1. YZrCl<sub>2</sub>, neutral antisite Y on the Zr sublattice (Y<sub>Zr</sub>) in a sheet, 36 atoms per supercell: r2SCAN (remark: doubtful) DOS within ~0.4 eV of E<sub>F</sub> 0.624 states/eV per atom
2. Ge<sub>3</sub>N<sub>4</sub> (I-43d): PBEsol0 theoretical widest band gap in the vicinity of the Fermi level 3.676 eV, theoretical HOMO-LUMO gap 3.676 eV
3. Sc<sub>5</sub>Al<sub>3</sub>N<sub>8</sub> (P-6m2), C at the N position (C<sub>N</sub>) (site 1 of 5), 12.5% C substitution: PBEsol (remark: doubtful: the moment doesn't fit the electron count, so bands are partly filled on this k-mesh) net spin magnetic moment per cell 0.569 μ_B, largest atomic spin magnetic moment 0.176 μ_B
4. ZnTe (Imm2), neutral missing Te atom (v<sub>Te</sub>), Te-rich chemical potentials, 32 atoms per supercell, biaxial ε<sub>∥</sub> = -3% in (110): PBE defect formation energy 2.7 eV
5. Na<sub>2</sub>CaOF<sub>2</sub> (P4/mmm), La at the Ca position (La<sub>Ca</sub>), +1% biaxial strain in the (001) plane (indexed on the ordered cell), 1 in 4: HSE06 (remark: doubtful: the moment doesn't fit the electron count, so bands are partly filled on this k-mesh) theoretical widest band gap in the vicinity of the Fermi level 2.942 eV, theoretical HOMO-LUMO gap 0.000 eV, net spin magnetic moment per cell 0.750 μ_B, largest atomic spin magnetic moment 0.015 μ_B
6. monoclinic HfO<sub>2</sub> (P2<sub>1</sub>/c), Cu at the Hf position (Cu<sub>Hf</sub>), 1 of 8 replaced: LDA net spin magnetic moment per cell 0.999 μ_B, largest atomic spin magnetic moment 0.344 μ_B
7. BiSbSe3, sheet: HSE06@PBE theoretical electronic band gap 1.0 eV
8. InAl<sub>5</sub>N<sub>6</sub> (Cm), neutral missing Al atom (v<sub>Al</sub>) (site 3 of 5), 24 atoms per supercell: PBEsol (remark: doubtful: the moment doesn't fit the electron count, so bands are partly filled on this k-mesh) net spin magnetic moment per cell 1.602 μ_B, largest atomic spin magnetic moment 0.441 μ_B